- Na2SrCdSb2 (Pmc21), neutral Cd vacancy, 24-atom cell, from the pure elements: r2SCAN+rVV10 (remark: doubtful: it includes the strain energy of another functional's geometry) ΔE_f 2.00 eV
- NiCoSi4 (#166): LDA average DOS within approximately ±0.4 eV of the Fermi level 0.207 states/eV per atom
- tetragonal tungsten(VI) oxide (#129), Nb dopant on a W site, 25% Nb-doped: PBEsol (remark: doubtful) total magnetization of the cell 0.205 μ_B, maximum atom-resolved spin moment 0.021 μ_B
- ScGe2SbS5 (P3m1), sheet, 1 layer: MS2 directionally averaged hole effective mass (harmonic mean) 0.559 m_e